DFT results

Formula	Space group	Case	Functional	Result
MoNbTi (11-20) surface	No. 156	11.2-Å-thick slab	r2SCAN	nearest-neighbor distance averaged over all atoms 2.656 Å; film thickness (nucleus to nucleus) 8.901 Å; shortest interatomic distance 2.599 Å
Al₂Sr (11-20) surface	No. 191	6.9-Å-thick slab	PBEsol	nearest-neighbor distance averaged over all atoms 2.875 Å; film thickness (nucleus to nucleus) 4.806 Å; shortest interatomic distance 2.613 Å
W₂Ti (001) surface	No. 139	14.2-Å-thick slab	r2SCAN	nearest-neighbor distance averaged over all atoms 2.659 Å; film thickness (nucleus to nucleus) 12.20 Å; shortest interatomic distance 2.614 Å
NiBa₂Ge (11-20) surface	No. 160	6.4-Å-thick slab	r2SCAN	nearest-neighbor distance averaged over all atoms 2.773 Å; film thickness (nucleus to nucleus) 4.752 Å; shortest interatomic distance 2.329 Å
AuY₅Se₄ (100) surface	No. 87	9.0-Å-thick slab	r2SCAN	nearest-neighbor distance averaged over all atoms 2.797 Å; film thickness (nucleus to nucleus) 8.473 Å; shortest interatomic distance 2.737 Å
Bi₂Sn₂Cu₃Au (11-20) surface	No. 156	6.4-Å-thick slab	r2SCAN	nearest-neighbor distance averaged over all atoms 2.635 Å; film thickness (nucleus to nucleus) 4.779 Å; shortest interatomic distance 2.493 Å
AlPd₂Ba (100) surface	No. 59	8.6-Å-thick slab	PBEsol	nearest-neighbor distance averaged over all atoms 2.678 Å; film thickness (nucleus to nucleus) 6.916 Å; shortest interatomic distance 2.477 Å
YHfN2	R-3m	(11-20) surface, 9.8 Å film	r2SCAN	nearest-neighbor distance averaged over all atoms 2.204 Å; film thickness (nucleus to nucleus) 8.734 Å; shortest interatomic distance 2.091 Å
Ga₂InAs₂Sb (100) surface	No. 44	6.3-Å-thick slab	r2SCAN	nearest-neighbor distance averaged over all atoms 2.515 Å; film thickness (nucleus to nucleus) 5.029 Å; shortest interatomic distance 2.430 Å
Ag₃RbSe₂ (110) surface	No. 12	8.3-Å-thick slab	HSE06	nearest-neighbor distance averaged over all atoms 2.660 Å; film thickness (nucleus to nucleus) 7.792 Å; shortest interatomic distance 2.476 Å
Y2CI2	P-3m1	sheet, 3 layers	HSE06+D3	nearest-neighbor distance averaged over all atoms 2.779 Å; thickness between the outermost atoms 28.24 Å; average interlayer distance d 10.66 Å
InAgBaP₂ (001) surface	No. 12	9.1-Å-thick slab	HSE06	nearest-neighbor distance averaged over all atoms 2.661 Å; film thickness (nucleus to nucleus) 6.222 Å; shortest interatomic distance 2.522 Å